At the PBEsol+DMFT at 600 K with a fixed double counting level, LuCr2Al4 [#139] (double counting: fixed, kelvin: 600) shows a percentage of magnetic-ion-derived states at the poorer edge of the DMFT gap E_g, reported as 0 if E_g is zero or set by a wide band of 0.0 %.

At the PBEsol+DMFT at 600 K with a fixed double counting level, ZrCoP [#62] (double counting: fixed, kelvin: 600) shows a percentage of magnetic-ion-derived states at the poorer edge of the DMFT gap E_g, reported as 0 if E_g is zero or set by a wide band of 0.0 %.

According to PBEsol+DMFT at 600 K, Heusler V3Al (double counting: following, kelvin: 600) has a percentage of magnetic-ion-derived states at the poorer edge of the DMFT gap E_g, reported as 0 if E_g is zero or set by a wide band of 0.0 %.

At the PBEsol+DMFT at 1200 K with a fixed double counting level, Co3Ni [#194] (double counting: fixed, kelvin: 1200) shows a percentage of magnetic-ion-derived states at the poorer edge of the DMFT gap E_g, reported as 0 if E_g is zero or set by a wide band of 0.0 %.

At the PBEsol+DMFT at 600 K level, Cu2ZnO3 [#119] (double counting: following, kelvin: 600) shows a percentage of magnetic-ion-derived states at the poorer edge of the DMFT gap E_g, reported as 0 if E_g is zero or set by a wide band of 42 %.

According to PBEsol+DMFT at 600 K, monoclinic manganese(II) metavanadate (double counting: following, kelvin: 600) has a percentage of magnetic-ion-derived states at the poorer edge of the DMFT gap E_g, reported as 0 if E_g is zero or set by a wide band of 1 %.

According to PBEsol+DMFT at 600 K with a fixed double counting, HfMnIr2 [#225] (double counting: fixed, kelvin: 600) has a percentage of magnetic-ion-derived states at the poorer edge of the DMFT gap E_g, reported as 0 if E_g is zero or set by a wide band of 0.0 %.

At the PBEsol+DMFT at 600 K with a fixed double counting level, FeBe3 [#156] (double counting: fixed, kelvin: 600) shows a percentage of magnetic-ion-derived states at the poorer edge of the DMFT gap E_g, reported as 0 if E_g is zero or set by a wide band of 0.0 %.